ωB97X-D3(BJ) run on the gas-phase ligand exchange ZrF4 + SiH3N(CH3)2 → Zr(N(CH3)2)F3 + SiH3F finished: length of the first reactant's zirconium–fluorine bond undergoing reaction = 1.90 Å, first-reactant Mayer bond order for the Zr–F bond that undergoes reaction = 0.92, q(Zr) (Hirshfeld, reactant 1) = 1.06 e, Si–N bond length (reacting bond, second reactant) = 1.72 Å, Mayer bond order of the second reactant's reacting silicon–nitrogen bond = 1.11, Hirshfeld charge on Si in the second reactant = 0.34 e
RPBE//rev-vdW-DF2 run on reaction N2* → 2 N* on Si-terminated TiSi(210) (axes b < c < a) finished: activation energy from the adsorbed reactant = 1.37 eV, TS energy vs. gas-phase reactant = 1.08 eV
HSE run on monoclinic hafnium dioxide, Mo(Hf), charge -1, spin 3/2, about C1 symmetry, nucleus: O with 3 Hf at 2.08 to 2.13 Å, 2.69 Å from the atom with the most spin finished: net p-electron spin within the atom's projector augmented-wave sphere = 0.025 electrons
r²SCAN+rVV10 run on OH-terminated α-cristobalite SiO₂(101) with 4.9 single Si-OH groups per nm², band of the O-C stretch of CH3 bonded to O (mixed with the skeletal bend at Si bonded to C and three O; 2 modes per cell) at the reacting site after the step O-H* + Si(nPr)(OMe)3 → O-Si(nPr)(OMe)2* + MeOH, computational cell 1.6 nm² in area (remark: the product may have lower forms) finished: average length of the stretching bonds = 1.433 Å, Cartesian IFC between the bonded atoms in the bond direction = 20.0 eV/Å², assigned motion's contribution to the vibrational band = 50 %
LAK on r²SCAN geometries run on amorphous-phase InGaZnO₄, In atom (bonded to 6 O; 3.95 Å from the defect) at an O vacancy holding one H (charge -1; as H on metal; the missing O was bonded to 2 Ga and 1 Zn; nearest metals Zn at 1.6 Å, Ga at 1.8 Å, Ga at 1.9 Å, Zn at 3.2 Å and In at 3.3 Å) (remark: such values missed their lab check, which had only other elements; a learned potential made the glass; it may ionize in a larger cell; metals trap two of the electrons, and in HSE06 such forms are almost never as stable as charge +1) finished: QCC C_Q for In-115 = -214 MHz
r²SCAN+rVV10 run on Be-doped zincblende AlN (6.25% cation substitution) with charge-compensating vacancies on 2.08% of the N sites, zero pressure, one Al₄₅Be₃N₄₇ SQS (remark: not checked against measurements) finished: lattice parameter a = 4.354 Å
DD-PBE0 run on single N-for-O substitution in an amorphous oxide with cation composition In:Ga:Zn = 1:4:1, former O site (originally 2 × Zn at 1.96/1.98 Å, 1 × Ga at 2.02 Å, 1 × In at 2.17 Å) (remark: a learned potential made the glass; not checked against measurements, and a related check on crystals missed; a single hole may be bound too weakly; one site in one model) finished: (0/−) CTL below the CBM = 1.85 eV, (0/−) CTL above the VBM = 2.29 eV
GGA-PBEsol run on wurtzite AlN with Be on 8.33% of the cation sites and Sn on 8.33% of the cation sites, stress-free, one quasi-random Al40Be4Sn4N48 cell finished: stiffened longitudinal acoustic velocity along c = 9.82 km/s
scalar-relativistic r²SCAN run on two-atom system of uncharged Li and Pd in free space, unrestricted formalism, lowest electronic state obtained finished: ⟨S²⟩ at 0.35 Å = 0.75, ⟨S²⟩ at 0.4 Å = 0.75, ⟨S²⟩ at 0.45 Å = 0.75, ⟨S²⟩ at 0.5 Å = 0.75, ⟨S²⟩ at 0.6 Å = 0.75, ⟨S²⟩ at 0.7 Å = 0.75
r²SCAN run on O vacancy close to the Al₀.₂₅Ga₀.₇₅N(0001)/Al₂O₃ interface, Al₂O₃/Al₀.₂₅Ga₀.₇₅N interface #2 (N-polar, (0001̄)), 1.1 Å on the amorphous Al₂O₃ side (remark: one site in one model; a metastable level in HSE06; a nearby site is lower; a lower state of another sort isn't counted; the defect moves or rebonds away from this site; a lower structure may be missing; the same calculation in HSE06 missed its lab check) finished: trap energy E_T − E_V for the +2/+1 transition, with respect to the Al₀.₂₅Ga₀.₇₅N valence band = 1.20 eV
ωB97M-V//r²SCAN+rVV10 run on clean (112̄0)-oriented AlN surface, reaction Be (adatom) + Al (top layer) → Be (top layer) + Al (adatom) (an adatom's exchange into the top layer), slab model with a 1.07 nm² lateral cell (remark: not checked against measurements) finished: forward reaction barrier, E_a,fwd = 1.21 eV, activation energy of the reverse reaction = 1.83 eV
r²SCAN run on amorphous-phase Ga₂O₃, hydroxyl's O at interstitial H (charge -1; with two electrons trapped on metals) (remark: such values missed their lab check; a learned potential made the glass; most sites include a lasting rearrangement of the glass; most sites are probably less stable than at charge +1) finished: site-averaged magnitude of C_Q for ¹⁷O (16 sites) = 6.28 MHz, 16-site minimum of the magnitude of C_Q = eQV_zz/h for O-17 = 3.79 MHz, largest absolute ¹⁷O quadrupole coupling constant C_Q among 16 sites = 7.41 MHz, 1σ scatter of absolute ¹⁷O C_Q values over 16 sites = 0.99 MHz
r²SCAN+rVV10 run on BF3 adsorbed on Ru(0001), with a full layer of H in fcc hollows, coverage 0.99 per nm², intact finished: d_min(F_ads···Ru_surf), nonbonded = 3.60 Å, largest B-F bond length change, adsorbed minus free molecule = 0.002 Å
ωB97M-V/SMD//B3LYP-D4 with 12 explicit outer waters run on aqueous complexation reaction [Cr(H₂O)₆]³⁺ + C₂H₄NO₂⁻ = [Cr(C₂H₄NO₂)(H₂O)₄]²⁺ + 2 H₂O, ligand, in any protonation state: glycinate (remark: this method missed its lab check; the method's mean absolute error on like measurements is 1.8 log units) finished: common logarithm of the equilibrium binding constant at 25 °C = 10.9, Δ_rG° at 25 °C = -62.4 kJ mol⁻¹
transition-state theory on ωB97M-V//r²SCAN+rVV10 run on a-Al₂O₃ (7.2 OH/nm²), Mo(CO)6 adsorbed on a full inhibitor layer of isopropanol (bound by iPrOH + OH* → C3H7O* + H2O; 3.6 per nm²), less one molecule per cell,, cell footprint 1.11 nm², gas pressure set to 10 Pa (remark: not checked against measurements; one patch of a glass that a learned potential made; the slab has a lower form; with estimated vibrations) finished: log10(θ) at adsorption-desorption equilibrium for the intact molecule, 250 °C, reactions ignored = -5.9
ωB97M(2)//PBE0-D3(BJ) run on gas-phase reaction Ga(hfac)3 + H2O → Ga(OH)(hfac)2 + Hhfac, hfac: hexafluoroacetylacetonato (remark: not checked against measurements; the saddle lies below the separated products; the barrier from the reactants' complex may be much higher) finished: Δ‡H (one step, 298 K, from separated reactants) = 75.0 kJ mol⁻¹
r²SCAN+rVV10 with PBEsol's Born charges and ε∞ run on Ruddlesden-Popper Sr2ZrO4, stress-free, space group P42/ncm, the ideal Ruddlesden-Popper cell's axes a ≤ b, single domain at 0 K and fixed strain finished: static dielectric constant ε_0 in the a direction = 25.2, static permittivity in the b direction = 25.2, ε_c(0) = 14.7
PBE0-D3(BJ)//ωB97X-D3(BJ) run on gas-phase negative ion formation via e⁻ + V(O)H₂ → V(O)H⁻ + H (remark: not checked against measurements) finished: thermochemical threshold at 0 K = 0.97 eV
ωB97X-D3(BJ) run on gaseous NbCl5(PH3), name: pentachloro(phosphine)niobium finished: ZPE = 0.950 eV
ωB97M-V//PBE0-D3(BJ) run on gas-phase reaction TaCp(CO)4 → TaCp(CO)3 + CO (remark: not checked against measurements; a ground state's spin is unsure) finished: ΔH_298K of reaction = 178.3 kJ mol⁻¹
rev-vdW-DF2 run on *AlH₂Cl → *AlH₂ + *Cl on RuAl(100) (Al-terminated) (remark: this method puts whole depositions too far uphill) finished: energy change of the surface reaction, each species adsorbed on its own = 0.20 eV
ωB97M-V/SMD//B3LYP-D4 with no outer waters run on the aqueous conversion of [FeF2(H2O)4]⁺ (octahedral, sextet) to [FeF2(H2O)5]⁺ (pentagonal bipyramidal, sextet), balanced by liquid water (remark: not checked against measurements) finished: ΔG°(25 °C) = 45.9 kJ mol⁻¹
ωB97M-V//ωB97X-D3(BJ) run on the gas-phase dissociation Ir(SiH3)(CO)2⁺ → Ir(CO)2 + SiH3⁺ (remark: not checked against measurements; includes a large, rough spin-orbit shift) finished: dissociation energy at 0 K = 2.88 eV
r²SCAN run on a-InZnO (In:Zn = 1:5), O atom (bonded to 1 In and 3 Zn; 2.81 Å from the defect) (the lower in shift of 2 such) at an O vacancy holding one H (charge -1; as H on metal; the missing O was bonded to 1 In and 3 Zn; nearest metals Zn at 1.8 Å, Zn at 2.2 Å, In at 2.3 Å, Zn at 2.5 Å and Zn at 3.1 Å) (remark: not checked against measurements; a learned potential made the glass; it may ionize in a larger cell; metals trap two of the electrons, and in HSE06 such forms are almost never as stable as charge +1; without the cell's charged background, about 0.2 eV higher per unit of positive charge; with the core hole its sign may differ) finished: ΔE_B(O 1s, initial state) with respect to the pristine-film O average = -0.06 eV, O 1s binding energy shift without final-state effects, relative to the same atom in the absence of the defect = -0.14 eV